Computed values

| Crystal | Space group | measured | Theory | Remark | Result |
|---|---|---|---|---|---|
| CaFe₇O₁₂ | Im-3 | - | SevenNet-0 (machine-learned potential) | not the ground state | elastic stiffness coefficient c11 79.01 GPa; elastic stiffness coefficient c12 149.6 GPa; elastic stiffness coefficient c44 68.70 GPa |
| Na₂IrBr₅ | P4/mmm | - | MACE-MPA-0 (machine-learned potential) | - | elastic stiffness coefficient c11 26.09 GPa; elastic stiffness coefficient c12 0.11 GPa; elastic stiffness coefficient c13 3.55 GPa; elastic stiffness coefficient c33 60.91 GPa; elastic stiffness coefficient c44 -15.87 GPa |
| CsCl-type NbRu | - | - | r²SCAN | doubtful: the cell is unstable against strain in DFT | elastic stiffness coefficient c11 146.2 GPa; elastic stiffness coefficient c12 301.1 GPa; elastic stiffness coefficient c44 72.29 GPa |
| PtCuGaAl | F-43m | - | PET-OMat-S (machine-learned potential) | - | elastic stiffness coefficient c11 128.3 GPa; elastic stiffness coefficient c12 151.6 GPa; elastic stiffness coefficient c44 46.71 GPa |
| Y₂BiS₂ | I4/mmm | - | r²SCAN | doubtful: the cell is unstable against strain in DFT | elastic stiffness coefficient c11 46.11 GPa; elastic stiffness coefficient c12 57.28 GPa; elastic stiffness coefficient c13 22.91 GPa; elastic stiffness coefficient c33 49.00 GPa; elastic stiffness coefficient c44 -10.95 GPa |
| Rb₃MnH₆ | Fm-3m | - | r²SCAN | doubtful | elastic stiffness coefficient c11 49.33 GPa |
| BaNiS₃ | P6₃/mmc | - | PET-OMat-S (machine-learned potential) | - | elastic stiffness coefficient c11 78.54 GPa; elastic stiffness coefficient c12 34.31 GPa; elastic stiffness coefficient c13 23.78 GPa; elastic stiffness coefficient c33 80.54 GPa; elastic stiffness coefficient c44 -7.01 GPa |
| Ta₄PdCu | P4/mmm | - | GGA-PBEsol | doubtful: the cell is unstable against strain in DFT | elastic stiffness coefficient c11 312.4 GPa; elastic stiffness coefficient c12 156.3 GPa; elastic stiffness coefficient c13 150.5 GPa; elastic stiffness coefficient c33 317.8 GPa; elastic stiffness coefficient c44 71.29 GPa |
| HgAt | Fm-3m | - | PET-MAD-S 1.6 (machine-learned potential) | doubtful: the cell is unstable against strain in DFT | elastic stiffness coefficient c11 8.76 GPa; elastic stiffness coefficient c12 25.78 GPa; elastic stiffness coefficient c44 1.37 GPa |
| D03 Fe₃Si | - | C11 232 GPa (single crystal, 293 K, ultrasonic), C12 156 GPa (single crystal, 293 K, ultrasonic), C44 135 GPa (single crystal, 293 K, ultrasonic) | HSE | doubtful: the run may have ended in a false, metastable or unconverged electronic or spin state | elastic stiffness coefficient c11 -116.1 GPa; elastic stiffness coefficient c12 346.2 GPa; elastic stiffness coefficient c44 -188.4 GPa |
| NbAl₈ | I4/mmm | - | PET-OMat-S (machine-learned potential) | - | elastic stiffness coefficient c11 92.84 GPa; elastic stiffness coefficient c12 134.1 GPa; elastic stiffness coefficient c13 58.46 GPa; elastic stiffness coefficient c33 154.3 GPa; elastic stiffness coefficient c44 16.14 GPa |
| W₂MoCo₂Si₄ | P3m1 | - | PET-OMat-S (machine-learned potential) | - | elastic stiffness coefficient c11 172.2 GPa; elastic stiffness coefficient c12 139.9 GPa; elastic stiffness coefficient c13 170.3 GPa; elastic stiffness coefficient c33 206.1 GPa; elastic stiffness coefficient c44 -12.21 GPa |
| B₂NSb | R3m | - | PET-OMAD-S (machine-learned potential) | - | elastic stiffness coefficient c11 -67.53 GPa; elastic stiffness coefficient c12 394.7 GPa; elastic stiffness coefficient c13 49.52 GPa; elastic stiffness coefficient c33 426.3 GPa; elastic stiffness coefficient c44 65.68 GPa |
| TiAuAg | I4mm | - | r²SCAN | doubtful: the cell is unstable against strain in DFT | elastic stiffness coefficient c11 152.4 GPa; elastic stiffness coefficient c12 160.5 GPa; elastic stiffness coefficient c13 105.4 GPa; elastic stiffness coefficient c33 223.2 GPa; elastic stiffness coefficient c44 72.12 GPa |
| W₃GaC₂ | P6₃/mmc | - | SevenNet-0 (machine-learned potential) | doubtful: it relaxed to a cell whose proportions differ from the given one's by over 8% | elastic stiffness coefficient c11 235.8 GPa; elastic stiffness coefficient c12 242.3 GPa; elastic stiffness coefficient c13 214.9 GPa; elastic stiffness coefficient c33 309.9 GPa; elastic stiffness coefficient c44 67.67 GPa |
| Ni₅Ag₃In₄ | P3m1 | - | MACE-MPA-0 (machine-learned potential) | - | elastic stiffness coefficient c11 172.3 GPa; elastic stiffness coefficient c12 97.02 GPa; elastic stiffness coefficient c13 70.79 GPa; elastic stiffness coefficient c33 142.7 GPa; elastic stiffness coefficient c44 17.74 GPa |